Computed values

A Zn atom (bonded to 4 O; 2.48 Å from the defect) at interstitial H (charge -1; as a hydroxyl; nearest metals In at 2.4 Å, Zn at 2.5 Å, In at 2.5 Å, In at 2.8 Å and In at 2.9 Å) in amorphous In-Ga-Zn oxide (In:Ga:Zn = 4:1:1) was studied in DFT-r2SCAN (remark: such values missed their lab check; a learned potential made the glass; metals trap two of the electrons, and in HSE06 such forms are almost never as stable as charge +1; includes a lasting rearrangement of the glass), where its electric quadrupole interaction constant C_Q(⁶⁷Zn) equals 32.1 MHz and its quadrupolar asymmetry parameter η_Q equals 0.78.
Within PW6B95-D3(BJ)//ωB97X-D3(BJ), the pre-reactive complex for gas-phase ligand exchange between TaF₅ and Al(CH₃)₂Cl to form TaClF₄ and Al(CH₃)₂F (singlet) (remark: not checked against measurements) is found to have a ΔH_298 with respect to the isolated reactants of -97.2 kJ mol⁻¹.
Ge in #227 (in biaxial tension in (111), equal strains in the plane, free along its normal) was studied in DFT-r2SCAN, where its length of the most stretched Ge–Ge bond at 0% biaxial strain equals 2.460 angstrom, its length of the most stretched Ge–Ge bond at 0.8% biaxial strain equals 2.474 angstrom, its length of the most stretched Ge–Ge bond at 2% biaxial strain equals 2.495 angstrom, its length of the most stretched Ge–Ge bond at 4% biaxial strain equals 2.532 angstrom, its length of the most stretched Ge–Ge bond at 6% biaxial strain equals 2.569 angstrom and its length of the most stretched Ge–Ge bond at 8% biaxial strain equals 2.605 angstrom.
Within r²SCAN+rVV10, the etch step (*N)3Si(NH2) + H2O(g) → (*N)3Si(OH) + NH3(g) (H2O replacing NH2) on amorphous Si3N4 with 4.3 NH2 and 4.3 NH per nm² (at the Si that starts bonded to N at 1.73, N at 1.73, N at 1.79 and N at 1.79 Å, whose 1.73 Å bond breaks, 1.16 nm² cell) (remark: one patch of a glass that a learned potential made; one site of one small amorphous model; the surface is metastable, as it has a lower form) is found to have a calculated gap between the highest occupied and lowest unoccupied levels of the thin slab before reaction, including surface states of 3.74 eV.
a substrate-free ZrO₂ film 5 cation layers thick, cut parallel to the (1̄11) plane of the monoclinic P21/c crystal (with 2 × (O replaced by 2 F) on each face per 44 Å² cell) was studied in r²SCAN+rVV10 (remark: not checked against measurements), where its cation interlayer relaxation Δd_1,2 vs. bulk (counted from the higher-E_vac surface) equals 0.9 %, its cation interlayer relaxation Δd_2,3 vs. bulk (counted from the higher-E_vac surface) equals 0.6 %, its cation interlayer relaxation Δd_3,4 vs. bulk (counted from the higher-E_vac surface) equals 0.5 % and its cation interlayer relaxation Δd_4,5 vs. bulk (counted from the higher-E_vac surface) equals 0.3 %.
a free-standing (111) film of 5 cation layers cut from monoclinic (P21/c) Hf0.5Zr0.5O2 (Hf and Zr in alternate planes, with 5 H2O taken up on each face per 49 Å² cell) was studied in one-shot HSE06 on r²SCAN+rVV10 orbitals and geometries (remark: not checked against measurements; some molecules are loosely bound and turn easily; sensitive to the arrangement of H), where its change in ionization potential relative to the bare film (from the bulk VBM, averaged over both surfaces) equals -1.85 eV.
Within DFT-r2SCAN, Si3Ge (P-4m2) with Al on 2.08% of the Si sites (7.5×10²⁰ cm⁻³) (ordered alloy, periodic array of neutral dopants, site beside 2 Si and 2 Ge, at the undoped r2SCAN lattice, site symmetry mm2, no spin-orbit coupling) (remark: not checked against measurements; another form is close in energy, and other methods may prefer it) is found to have a free-hole-to-acceptor ratio p/N_A of 1.
Within r²SCAN+rVV10, tetragonal Hf₀.₅Zr₀.₅O₂ in P42/nmc with Sn at 6.25% of the cation sites and uncompensated O vacancies at 3.12% of the O sites (stress-free, one quasi-random Hf15Zr15Sn2O62 cell) (remark: this method missed its lab check) is found to have a mean static dielectric constant at fixed strain of 43.3, a lowest principal low-frequency permittivity at constant strain, electronic plus ionic of 19.4, an intermediate principal value of the clamped static dielectric tensor of 50.4 and a largest eigenvalue of the static dielectric tensor at fixed strain of 60.0.
Within ωB97X-D3(BJ), gaseous OsOF⁺ (singlet, cation of: fluorooxoosmium) (remark: a ground state's spin is unsure) is found to have an ω_1 (harmonic, 3 modes in ascending order) of 122 1/cm, an ω_2 (harmonic, 3 modes in ascending order) of 779 1/cm and an ω_3 (harmonic, 3 modes in ascending order) of 1182 1/cm.
Within r²SCAN+rVV10, a surface Al atom (bonded to 6 Ru and 3 Al, and to 2 C and Cr of the adsorbate; 0.1 Å below the adsorbate-free surface's top heavy atom; one of 2 alike) beside intact adsorbed Cr(CO)6 on bare RuAl(110) (coverage 1.00 per nm²) (remark: at best metastable, as a reacted form is lower) is found to have a smallest bond length d(Al–Ru) of 2.46 angstrom, a longest Al–Ru bond length of 2.63 angstrom, a smallest bonded Al–Al distance of 2.89 angstrom, a longest Al–Al bond of 2.93 angstrom, a d(Al–C_ads) of 2.23 angstrom and a d(Al–Cr_ads) of 2.66 angstrom.
Within transition-state theory on ωB97M-V//r²SCAN+rVV10, HfCl4 adsorbed on a full inhibitor layer of (dimethylamino)trimethylsilane (bound by SiMe3(NMe2) + H* → SiC3H9* + C2H7N; 3.4 per nm²) on amorphous InGaZnO4 with 6.9 OH per nm² (1.16 nm² cell, gas at 10 Pa) (remark: not checked against measurements; one patch of a glass that a learned potential made; the slab has a lower form; with estimated vibrations) is found to have a log10 of the equilibrium fractional coverage by the intact molecule at 250 °C, ignoring reactions of -9.3.
Within ωB97M-V//ωB97X-D3(BJ), the SbO + OH⁺ product channel in the gas-phase dissociation of SbO(OH)⁺ (remark: not checked against measurements) is found to have a fragmentation energy at 0 K of 6.94 eV.
the H-transfer step from adsorbed BH₂F to the Mo(111) surface, BH₂F* → BHF* + H* was studied in RPBE//rev-vdW-DF2 (remark: not checked against measurements), where its reaction energy at infinite separation of the adsorbed species equals -0.21 eV.
Within r²SCAN with HSE06 band edges, the Oᵢ defect in alpha-AlF₃ in #167 (remark: a lower state may be missing; the guest may have taken a host atom's site) is found to have a q_min (lowest stable charge state) of -2 e.
Within CCSD(T)//ωB97X-D3(BJ), the POF₂ + F⁺ + 2e⁻ channel in the electron ionization of gas-phase POF₃ (remark: not checked against measurements) is found to have a thermodynamic threshold energy at 0 K of 23.45 eV.
Within RPBE on rescaled rev-vdW-DF2 geometries, a single C_Si defect in the first atomic layer of Ni/Si-terminated NiSi(010) (axes b < a < c) (remark: the same calculation in rev-vdW-DF2 missed its lab check on pure metals) is found to have a C-on-Si formation energy E_form (chemical potentials: gas-phase CH₄ − 2 H₂ for C, elemental solid for Si) of 3.71 eV and a ΔE_seg (this site minus the equivalent site at 5.0 Å depth) of -0.81 eV.
a stack of monoclinic ZrO2(010) between TiN(001) electrodes (interface 2) was studied in DFT-HSE06 (remark: one small model of the interface; this method failed its lab check), where its E_CBM(oxide) − E_F equals 0.54 eV.
Within DFT-r2SCAN, a Zn atom (bonded to 4 O; 3.52 Å from the defect) at an O vacancy (charge +2; the missing O was bonded to 1 In, 1 Ga and 2 Zn; nearest metals Zn at 2.1 Å, In at 2.5 Å, Ga at 2.6 Å, Zn at 2.7 Å and Zn at 3.5 Å) in amorphous oxide with a metal composition of In:Ga:Zn = 4:2:3 (remark: not checked against measurements; a learned potential made the glass; includes a lasting rearrangement of the glass; without the cell's charged background, about 0.2 eV higher per unit of positive charge; with the core hole its sign may differ) is found to have a Zn 1s binding energy shift in the initial-state approximation, relative to the Zn mean in the pristine film of -0.20 eV and a ΔE_B(Zn 1s, initial state) with respect to the same site in the defect-free cell of 0.05 eV.
Within HSE06 on r²SCAN+rVV10 geometries, layered hexagonal (held flat) Al0.75Sc0.25N with Zn on 12.5% of the cation sites and compensating vacancies on 4.17% of the N sites (stress-free, one quasi-random Al30Sc12Zn6N46 cell) (remark: this method missed its lab check) is found to have a calculated energy band gap (counting any defect levels) of 0.93 eV.
Within HSE06 on r²SCAN geometries, cleavage on the (100) plane of MgAl2O4 in Fd-3m (spinel structure, a corrugated cut whose sides interlock by 0.22 Å, with O outermost on both sides) (remark: not checked against measurements; the slab may have begun to change phase, so it may depend on the thickness) is found to have a relaxed W_sep (1×1 cell, total for the two surfaces) of 3.96 J/m2.
Within r²SCAN with a full core hole, an O atom (neighbours Ga at 1.86 Å (which has 5 O), Ga at 1.91 Å (5 O), In at 2.15 Å (5 O)) in amorphous oxide with a metal composition of In:Ga:Zn = 2:1:2 (defect-free, quenched sample 1, 1 eV broadening, energy scale calibrated to ZnO's measured peak) (remark: not checked against measurements; a learned potential made the glass) is found to have a σ_peak (O K-edge absorption, 1st of 3 peaks) of 1.10 Mb, an oxygen K-edge photoabsorption cross section at peak 2 of 3 of 0.86 Mb and an O K-edge XANES peak cross-section (peak 3 of 3) of 0.76 Mb.
Within r²SCAN+rVV10 in VASP, NH₃ adsorbate on a clean Cu₂O(111) substrate (coverage 0.81 per nm², intact) is found to have a ΔE_ads (negative means binding) of -1.62 eV.
Within transition-state theory on ωB97M-V//r²SCAN+rVV10, the reaction [C2F3O2]* + Mo(CO)6 → [C2F3O2]Mo(CO)5* + CO at a full inhibitor layer of CF3COOH (bound by CF3COOH + OH* → C2O2F3* + H2O; 3.6 per nm²) on amorphous Al₂O₃ with 7.2 OH/nm² (1.11 nm² cell, gas at 10 Pa) (remark: not checked against measurements; an unconfirmed saddle; one patch of a glass that a learned potential made; the separated products may be too high; the slab has a lower form; with estimated vibrations) is found to have a log₁₀ of the net reaction rate per surface site (s⁻¹) at 150 °C, side reactions ignored of -10.3, a log₁₀ of the net reaction rate per surface site (s⁻¹) at 250 °C, side reactions ignored of -8.3 and a log₁₀ of the net reaction rate per surface site (s⁻¹) at 350 °C, side reactions ignored of -6.9.
the decomposition of chemisorbed or physisorbed CH₃C(CH)CH to surface-bound CH₃C(C)CH and H on Al/Sc-terminated Al₃Sc(111) was studied in rev-vdW-DF2, where its d_TS(C-H), breaking bond equals 1.57 angstrom, its rigid-slab imaginary frequency at the first-order saddle point, given as a positive number equals 1205 1/cm, its net charge on the adsorbate at the saddle point (Bader partitioning) equals -2.83 e and its zero-point energy correction to the forward activation energy equals -0.20 eV.